Simulation summary

## orthorhombic (Pca2_1) Hf0.5Zr0.5O2(001) ferroelectric capacitor with Mo(110) electrodes at zero bias, 8 cation planes thick, ordered alloy, bcc Mo strained to fit the film, abrupt single-domain model, polarization counted from cubic fluorite, with W in place of all the outermost cations and 1 O added for each outermost cation at its top interface, polarized toward the top interface
PBEsol on r²SCAN+rVV10 geometries results
remark: not checked against measurements
out-of-plane electric field Ez inside the film (negative if antiparallel to P): -1.4 MV/cm

## wurtzite AlN(0001) thin-film capacitor with its top and bottom Pt(111) electrodes shorted together, 10 cation planes thick, fcc Pt strained to fit the film, abrupt single-domain model
LDA on r²SCAN+rVV10 geometries results
remark: not checked against measurements; an electrode reconstructed
out-of-plane electric field Ez inside the film (negative if antiparallel to P): 0.0 MV/cm

## Pt(001)/P4mm-BaTiO3(001)/Pt(001) junction in short circuit, 17 cation planes thick, ending in TiO2, fcc Pt strained to fit the film, abrupt single-domain model
PBEsol on r²SCAN+rVV10 geometries results
remark: not checked against measurements; carriers spilled into the film in r2SCAN+rVV10, so barriers and fields reflect a pinned band edge, not the interface
out-of-plane electric field Ez inside the film (negative if antiparallel to P): -1.6 MV/cm

## shorted metal-insulator-metal capacitor with IrAl(110) electrodes and a wurtzite AlN(0001) dielectric, 8 cation planes thick, CsCl-type IrAl strained to fit the film, abrupt single-domain model
TASK on r²SCAN+rVV10 geometries results
remark: not checked against measurements; the electrode is strained by up to 5.8%; sensitive to the k-mesh
out-of-plane electric field Ez inside the film (negative if antiparallel to P): 0.3 MV/cm

## a shorted capacitor of tetragonal (P4mm) PbTiO3 (001) between Pt(001) electrodes, 25 cation planes thick, ending in PbO, fcc Pt strained to fit the film, abrupt single-domain model
RPBE on r²SCAN+rVV10 geometries results
remark: not checked against measurements
out-of-plane electric field Ez inside the film (negative if antiparallel to P): -0.7 MV/cm

## orthorhombic (Pca2_1) Hf0.5Zr0.5O2(001) ferroelectric capacitor with W(110) electrodes at zero bias, 8 cation planes thick, ordered alloy, bcc W strained to fit the film, abrupt single-domain model, polarization counted from cubic fluorite, with 1/6 O removed for each outermost cation at its top interface, polarized away from the top interface
LDA on r²SCAN+rVV10 geometries results
remark: not checked against measurements
out-of-plane electric field Ez inside the film (negative if antiparallel to P): 1.6 MV/cm

## a shorted capacitor of tetragonal (P4mm) BaTiO3 (001) between Ir-ended IrAl(001) electrodes, 17 cation planes thick, ending in BaO, CsCl-type IrAl strained to fit the film, abrupt single-domain model
RPBE on r²SCAN+rVV10 geometries results
remark: not checked against measurements; the electrode is strained by up to 6.2%; carriers spilled into the film in r2SCAN+rVV10, so barriers and fields reflect a pinned band edge, not the interface
out-of-plane electric field Ez inside the film (negative if antiparallel to P): 2.7 MV/cm

## MFM capacitor at V = 0 (film: Pca21 Hf0.5Zr0.5O2 (001), both electrodes: WN (0001) with N termination), 8 cation planes thick, ordered alloy, NiAs-type WN strained to fit the film, abrupt single-domain model, polarization counted from cubic fluorite
PBEsol on r²SCAN+rVV10 geometries results
remark: not checked against measurements; the electrode is strained by up to 7.2%; the relaxation didn't fully converge; an electrode reconstructed
out-of-plane electric field Ez inside the film (negative if antiparallel to P): 7.8 MV/cm

## MFM capacitor of tetragonal (P4mm) KNbO3 (001) with its TiC(001) top and bottom electrodes shorted, 16 cation planes thick, ending in NbO2 below and KO above, rock-salt TiC strained to fit the film, abrupt single-domain model, polarized toward the top interface
TASK on r²SCAN+rVV10 geometries results
remark: not checked against measurements; the electrode is strained by up to 8.1%; sensitive to the k-mesh; carriers spilled into the film in r2SCAN+rVV10, so barriers and fields reflect a pinned band edge, not the interface
out-of-plane electric field Ez inside the film (negative if antiparallel to P): -2.5 MV/cm

## orthorhombic (Pca2_1) Hf0.5Zr0.5O2(111) ferroelectric capacitor with Ru(0001) electrodes at zero bias, 6 cation planes thick, ordered alloy, hcp Ru strained to fit the film, abrupt single-domain model, polarization counted from cubic fluorite, with 1/2 O removed for each outermost cation at its top interface, polarized toward the top interface
r²SCAN+rVV10 results
remark: not checked against measurements
out-of-plane electric field Ez inside the film (negative if antiparallel to P): -1.1 MV/cm

## shorted MIM structure with titanium-terminated TiN(111) plates and a (100)-oriented P42/nmc HfO2 dielectric, 8 cation planes thick, clamped to the polar phase's lattice, pseudocubic indices, fourfold axis in the plane along the polar phase's long axis, rock-salt TiN strained to fit the film, abrupt single-domain model
LDA on r²SCAN+rVV10 geometries results
remark: not checked against measurements
magnitude of the out-of-plane electric field in the film: 0.0 MV/cm

## wurtzite Al0.67Sc0.33N(0001) sandwiched between short-circuited B-terminated TiB2(0001) electrodes, 8 cation planes thick, ordered alloy with zigzag chains of the rarer cation, AlB2-type TiB2 strained to fit the film, abrupt single-domain model
RPBE on r²SCAN+rVV10 geometries results
remark: not checked against measurements; the electrode is strained by up to 6.8%; an electrode reconstructed
out-of-plane electric field Ez inside the film (negative if antiparallel to P): 7.6 MV/cm

## shorted MIM structure with rhodium-terminated RhAl(001) plates and a (001)-oriented P4mm PbTiO3 insulator, 17 cation planes thick, ending in TiO2, CsCl-type RhAl strained to fit the film, abrupt single-domain model
TASK on r²SCAN+rVV10 geometries results
remark: not checked against measurements; the electrode is strained by up to 7.8%; carriers spilled into the film in r2SCAN+rVV10, so barriers and fields reflect a pinned band edge, not the interface
out-of-plane electric field Ez inside the film (negative if antiparallel to P): -4.0 MV/cm

## shorted MIM structure with cobalt-terminated CoAl(001) plates and a (001)-oriented P4mm BaTiO3 insulator, 17 cation planes thick, ending in BaO, CsCl-type CoAl strained to fit the film, abrupt single-domain model
PBEsol on r²SCAN+rVV10 geometries results
remark: not checked against measurements; sensitive to spin; carriers spilled into the film in r2SCAN+rVV10, so barriers and fields reflect a pinned band edge, not the interface
out-of-plane electric field Ez inside the film (negative if antiparallel to P): -1.9 MV/cm

## shorted thin-film capacitor of wurtzite-structured Al0.67Sc0.33N(0001) with C-terminated TaC(111) as top and bottom electrodes, 8 cation planes thick, ordered alloy with zigzag chains of the rarer cation, rock-salt TaC strained to fit the film, abrupt single-domain model
LDA on r²SCAN+rVV10 geometries results
remark: not checked against measurements
out-of-plane electric field Ez inside the film (negative if antiparallel to P): 2.0 MV/cm

## SrRuO3/t-PbTiO3 (P4mm)/SrRuO3 (001) junction with RuO2-terminated electrodes at zero bias (short circuit), 17 cation planes thick, ending in PbO, at -2% biaxial strain, cubic perovskite SrRuO3 strained to fit the film, abrupt single-domain model
RPBE on r²SCAN+rVV10 geometries results
remark: not checked against measurements; sensitive to spin; carriers spilled into the film in r2SCAN+rVV10, so barriers and fields reflect a pinned band edge, not the interface
out-of-plane electric field Ez inside the film (negative if antiparallel to P): -4.7 MV/cm

## wurtzite Al0.67Sc0.33N(0001) thin-film capacitor with its top and bottom Al(111) electrodes shorted together, 8 cation planes thick, ordered alloy with zigzag chains of the rarer cation, fcc Al strained to fit the film, abrupt single-domain model, with 1/3 N added for each outermost cation at its top interface, polarized toward the top interface
LDA on r²SCAN+rVV10 geometries results
remark: not checked against measurements; an electrode reconstructed
out-of-plane electric field Ez inside the film (negative if antiparallel to P): -0.1 MV/cm

## shorted metal-insulator-metal capacitor with NbN(110) electrodes and a wurtzite AlN(0001) dielectric, 8 cation planes thick, rock-salt NbN strained to fit the film, abrupt single-domain model
LDA on r²SCAN+rVV10 geometries results
remark: not checked against measurements
out-of-plane electric field Ez inside the film (negative if antiparallel to P): -3.8 MV/cm

## a shorted capacitor of wurtzite Zn0.67Mg0.33O (0001) between Nb-ended NbN(111) electrodes, 8 cation planes thick, ordered alloy with zigzag chains of the rarer cation, rock-salt NbN strained to fit the film, single domain
LDA on r²SCAN+rVV10 geometries results
remark: not checked against measurements; an interface reacted; carriers spilled into the film in r2SCAN+rVV10, so barriers and fields reflect a pinned band edge, not the interface
out-of-plane electric field Ez inside the film (negative if antiparallel to P): -3.7 MV/cm

## short-circuited W(110)/HfO2(001)/W(110) capacitor with a monoclinic (P21/c) film, 8 cation planes thick, clamped to the polar phase's lattice, twofold axis a along the polar phase's long axis, bcc W strained to fit the film, abrupt single-domain model
r²SCAN+rVV10 results
remark: not checked against measurements
magnitude of the out-of-plane electric field in the film: 0.1 MV/cm

## a shorted capacitor of polar (Pca21) ZrO2 (111) between Ti(0001) electrodes, 6 cation planes thick, hcp Ti strained to fit the film, single domain, polarization counted from cubic fluorite
r²SCAN+rVV10 results
remark: not checked against measurements; the electrode is strained by up to 7.4%; an electrode reconstructed; an interface reacted
out-of-plane electric field Ez inside the film (negative if antiparallel to P): 0.7 MV/cm

## (001)-oriented polar orthorhombic ZrO2 film (space group Pca2_1) between two short-circuited WSi2(110) electrodes, 8 cation planes thick, tetragonal WSi2 strained to fit the film, abrupt single-domain model, polarization counted from cubic fluorite
r²SCAN+rVV10 results
remark: not checked against measurements; the electrode is strained by up to 7.2%
out-of-plane electric field Ez inside the film (negative if antiparallel to P): 3.9 MV/cm

## Cu(001)/P4mm-PbTiO3(001)/Cu(001) junction in short circuit, 17 cation planes thick, ending in PbO, fcc Cu strained to fit the film, abrupt single-domain model
LDA on r²SCAN+rVV10 geometries results
remark: not checked against measurements; the electrode is strained by up to 8.7%; a band edge is near the Fermi level in r2SCAN+rVV10, so carriers may spill into the film
out-of-plane electric field Ez inside the film (negative if antiparallel to P): -3.2 MV/cm

## wurtzite AlN(0001) thin-film capacitor with its top and bottom Pd(110) electrodes shorted together, 8 cation planes thick, fcc Pd strained to fit the film, abrupt single-domain model
TASK on r²SCAN+rVV10 geometries results
remark: not checked against measurements
out-of-plane electric field Ez inside the film (negative if antiparallel to P): -5.6 MV/cm

## MFM capacitor at V = 0 (film: Pca21 Hf0.5Zr0.5O2 (001), both electrodes: TiN (111) with Ti termination), 8 cation planes thick, ordered alloy, rock-salt TiN strained to fit the film, abrupt single-domain model, polarization counted from cubic fluorite
LDA on r²SCAN+rVV10 geometries results
remark: not checked against measurements; the film became distorted at an interface
out-of-plane electric field Ez inside the film (negative if antiparallel to P): -1.5 MV/cm

## a shorted capacitor of polar (Pca21) HfO2 (111) between Mo-ended MoN(0001) electrodes, 6 cation planes thick, NiAs-type MoN strained to fit the film, abrupt single-domain model, polarization counted from cubic fluorite
RPBE on r²SCAN+rVV10 geometries results
remark: not checked against measurements; the electrode is strained by up to 5.9%
out-of-plane electric field Ez inside the film (negative if antiparallel to P): -0.7 MV/cm

## Al(001)/P4mm-KNbO3(001)/Al(001) junction in short circuit, 16 cation planes thick, ending in NbO2 below and KO above, fcc Al strained to fit the film, abrupt single-domain model, polarized away from the top interface
RPBE on r²SCAN+rVV10 geometries results
remark: not checked against measurements; an electrode reconstructed; sensitive to the k-mesh; carriers spilled into the film in r2SCAN+rVV10, so barriers and fields reflect a pinned band edge, not the interface
out-of-plane electric field Ez inside the film (negative if antiparallel to P): -1.3 MV/cm

## wurtzite AlN(0001) thin-film capacitor with its top and bottom Cu(111) electrodes shorted together, 8 cation planes thick, fcc Cu strained to fit the film, abrupt single-domain model
PBEsol on r²SCAN+rVV10 geometries results
remark: not checked against measurements
out-of-plane electric field Ez inside the film (negative if antiparallel to P): -2.1 MV/cm

## a shorted capacitor of wurtzite AlN (0001) between Cr(110) electrodes, 8 cation planes thick, bcc Cr strained to fit the film, abrupt single-domain model
r²SCAN+rVV10 results
remark: not checked against measurements
out-of-plane electric field Ez inside the film (negative if antiparallel to P): 4.7 MV/cm

## wurtzite Al0.67Sc0.33N(0001) sandwiched between short-circuited B-terminated ZrB2(0001) electrodes, 8 cation planes thick, ordered alloy with zigzag chains of the rarer cation, AlB2-type ZrB2 strained to fit the film, abrupt single-domain model
PBEsol in Quantum ESPRESSO on r²SCAN+rVV10 geometries results
remark: not checked against measurements
out-of-plane electric field Ez inside the film (negative if antiparallel to P): 5.9 MV/cm

## t-phase (P42/nmc) ZrO2(100) capacitor with shorted top and bottom Mo(110) electrodes, 8 cation planes thick, clamped to the polar phase's lattice, pseudocubic indices, fourfold axis in the plane along the polar phase's long axis, bcc Mo strained to fit the film, abrupt single-domain model
TASK on r²SCAN+rVV10 geometries results
remark: not checked against measurements
magnitude of the out-of-plane electric field in the film: 0.0 MV/cm

## SrRuO3/t-BaTiO3 (P4mm)/SrRuO3 (001) junction with SrO-terminated electrodes at zero bias (short circuit), 25 cation planes thick, ending in TiO2, cubic perovskite SrRuO3 strained to fit the film, abrupt single-domain model
TASK on r²SCAN+rVV10 geometries results
remark: not checked against measurements; a band edge is near the Fermi level in r2SCAN+rVV10, so carriers may spill into the film
out-of-plane electric field Ez inside the film (negative if antiparallel to P): -2.1 MV/cm